First-principles data

r2SCAN+rVV10 predicts that potassium thallium bismuth telluride (KTlBi2Te4) [R-3m] has an average volume per atom of 35.6 Å^3/atom.

r2SCAN+rVV10 predicts that silver telluride (Ag2Te17) [C2] has an average volume per atom of 32.8 Å^3/atom.

r2SCAN+rVV10 gives bismuth titanium oxide (Bi2Ti2O7) [Ima2] an average volume per atom of 12.8 Å^3/atom.

HSE06 hybrid DFT gives CdAsP [P41212] an average volume per atom of 25.6 Å^3/atom.

r2SCAN+rVV10 predicts that CsDy3Se5 [Pnma] has an average volume per atom of 30.7 Å^3/atom.

HSE06 hybrid DFT predicts that Cs2InPO4 [P213] has an average volume per atom of 22.1 Å^3/atom.

r2SCAN meta-GGA predicts that zirconium palladium antimonide (Zr4Pd5Sb5) [I-4] has an average volume per atom of 22.6 Å^3/atom.

r2SCAN+U gives rhodium tungsten oxide (Rh2WO6) [P42/mnm] an average volume per atom of 10.8 Å^3/atom.